First-principles data

1. Ag2Al2S3O [C2]: G0W0+BSE RI at 589 nm (incl. excitons) 2.322
2. Zr5VRu4 [P4/mmm]: HSE06 (remark: not the ground state; doubtful: it includes the strain energy of another functional's geometry) enthalpy of formation -0.65 eV/atom
3. SnGe2SSe2 [P3m1], neutral selenium-on-tin antisite (next to 3 S and 3 Se), 36-atom host supercell: r2SCAN average outward movement of the atoms coordinating the defect site 0.300 angstrom, greatest distance moved by any host atom 0.909 angstrom
4. AuCuZn2 [Pmmn], (100) facet, 11.0 Å thin film: LDA calculated E_gap 0.00 eV
5. ScInS2 [R-3m], (11-20) facet, 5.5 Å thin film: PBEsol VBM depth below vacuum 4.30 eV
6. SrMgZn [P-6m2], (11-20) facet, 12.0 Å thin film: r2SCAN γ_surf 0.66 J m⁻²
7. SnGe3 [P-1], P substituting for Sn (next to 2 Ge and 2 Sn), 1 in 8: PBEsol density of states N(E) averaged over approximately E_F ± 0.4 eV 0.159 states/eV per atom
8. fluorite-type PtSn2 [Fm-3m], Pb substituting for Sn, 1 in 16: r2SCAN+SOC (remark: doubtful: it includes the strain energy of another functional's geometry) substitution energy 0.45 eV
9. NbCo3, (0001) film, about 14 Å thick, with Ir for the outermost Co: HSE06 calculated E_gap 0.00 eV
10. LiBa2AlS4 [P2_1/m], (001) facet, 15.6 Å thin film: r2SCAN γ_surf 0.56 J m⁻²
11. TiNbVIr [F-43m], (110) facet, 10.9 Å thin film: HSE06 (remark: doubtful: it includes the strain energy of another functional's geometry) γ_surf 2.61 J m⁻²
12. Ba2Mg3Ag [R-3m], neutral magnesium vacancy, 24-atom host supercell: PBEsol density of states N(E) averaged over approximately E_F ± 0.4 eV 0.880 states/eV per atom
13. BaIn3Bi2 [C2/m], (110) surface, 5.3 Å film: HSE06 work function Φ 3.70 eV
14. MgAg2Sn [P4/mmm]: HSE06 density of states N(E) averaged over approximately E_F ± 0.4 eV 0.249 states/eV per atom
15. Ge2Si3C5, lead-on-silicon substitution (site 2 of 3) in a sheet, 1/12 substitution: r2SCAN (remark: doubtful) work function Φ 4.69 eV
16. W3Mo2S6Se4 [Cm], atomically thin sheet, 1-layer: r2SCAN+D3(BJ) (remark: doubtful) directionally averaged hole effective mass (harmonic mean) 0.475 m_e
17. Ca2Au3Bi [P6/mmm], Sc substituting for Ca (next to 12 Au and 2 Ca), 1 in 12: PET-OMat-S (machine-learned potential) substitution energy 0.17 eV
18. CuClI [C2/m]: MACE-MPA-0 (machine-learned potential) (remark: doubtful: it includes the strain energy of another functional's geometry) enthalpy of formation -0.44 eV/atom
19. NaBaBO3 [C2/m]: QSGW calculated E_gap 7.54 eV
20. HfZrVS6 [Cm]: rVV10 density of states N(E) averaged over approximately E_F ± 0.2 eV 0.462 states/eV per atom, spin polarisation in the vicinity of the Fermi level 96.33 %, highest spin moment of any atom 1.033 Bohr magnetons
21. AlSb [Cm], (010) facet, 8.0 Å thin film: HSE06 (remark: doubtful: it includes the strain energy of another functional's geometry) γ_surf 0.09 J m⁻²
22. BeZnS2 [Cm]: PBEsol unit-cell edge length a 6.247 angstrom, length of lattice vector b 3.608 angstrom, cell parameter along the c axis 6.276 angstrom, crystallographic density D_x 3.446 g cm⁻³, avg. NN distance r_NN 2.152 angstrom, average distance between S and its 4 nearest neighbours 2.216 angstrom
23. ZrICl [C2/m], atomically thin sheet, 1-layer: LDA CBM depth below vacuum 3.50 eV
24. Hf2TaNbO8 [Cmm2], (010) surface, 10.2 Å film: PBEsol (remark: doubtful: a label or description may not fit the structure that was computed) γ_surf 0.96 J m⁻²